| compound | space group | measured | functional | result |
|---|---|---|---|---|
| BaCu2O4 | C2/m | - | r2SCAN+U | net magnetic moment μ 0.0 μ_B/atom |
| orthorhombic InY$_2$N(021) slab | Cmcm | - | r2SCAN | surface energy γ 1.2 J m-2 |
| monoclinic V$_2$CaO$_4$ | P2/c | - | harmonic phonons (r2SCAN+U, with PBEsol+U's Born charges) | softest zone-centre optic mode frequency (r²SCAN+U, negative when imaginary) 64 1/cm; r2SCAN+U wavenumber of the highest optical mode at Γ excluding the non-analytical term 664 1/cm; wavenumber of the softest cell-doubling mode from r²SCAN+U (negative when imaginary) 42 1/cm; r2SCAN+U most negative phonon frequency (0 if no imaginary modes) 0 1/cm; highest r2SCAN+U phonon frequency 669 1/cm; average vibrational frequency from r2SCAN with a Hubbard U correction 366 1/cm |
| monoclinic Cd$_2$Si$_2$As$_3$P | C2 | - | r2SCAN | theoretical density 4.80 g/cm³; decomposition energy ΔE$_d$ (compound minus competing phases) 3 meV/atom; cohesive energy 3.16 eV/atom |
| monoclinic Ga$_{12}$Zn$_5$O$_2$N$_{14}$(110) slab | Pm | - | r2SCAN | surface energy γ 1.6 J m-2 |
| In3Ga4AlSe12S8 | P2 | - | r2SCAN+rVV10 | E$_{form}$ -0.5 eV/atom |
| monoclinic V$_2$TaP$_6$ | C2/m | - | r2SCAN | E$_{form}$ -0.7 eV/atom |
| trigonal Bi$_2$Pb$_3$Te$_6$(11-22) slab | P3$_1$12 | - | r2SCAN+rVV10 | surface energy γ 0.4 J m-2 |
| monoclinic Ta$_2$Mn$_3$O$_8$ | C2/c | - | r2SCAN+U | bulk modulus B 142 GPa |
| monoclinic ScLuLi$_2$CO$_2$ | P2$_1$/m | - | r2SCAN | theoretical density 6.00 g/cm³; decomposition energy ΔE$_d$ (compound minus competing phases) 29 meV/atom; cohesive energy 5.55 eV/atom |
| Ba12Hf6Zr5TiO36 | C2/m | - | HSE06 | theoretical direct gap E$_g$^dir 4.53 eV; theoretical band gap in the presence of spin-orbit coupling 4.44 eV |
| trigonal NaGeS | P-3m1 | - | r2SCAN+rVV10 | theoretical electronic band gap 0.0 eV |
| triclinic V$_4$Hf$_3$O$_{16}$ | P-1 | - | r2SCAN+U | average volume per atom 11 A^3/atom |
| B1 silicon carbide(331) slab | - | SiC (hexagonal (listed as wurtzite), P63mc): work function 4.4 eV | r2SCAN | workfunction 4.2 eV |
| monoclinic Ga$_7$InN$_8$ | Cm | - | r2SCANh, of the electrons alone, at long wavelengths | Δn 0.032; real part of the refractive index 2.320 |
| parawollastonite (calcium metasilicate) | - | - | r2SCAN | r2SCAN-calculated ε$_{inf}$ 2.71 |